Computed values

Within LAK, ordered K0.5Na0.5NbO3 [R3, No. 146] (remark: doubtful: it includes the strain energy of another functional's geometry) is found to have an enthalpy of mixing ΔH_mix from the R3c end members NaNbO3 and KNbO3 of 19.55 meV atom⁻¹.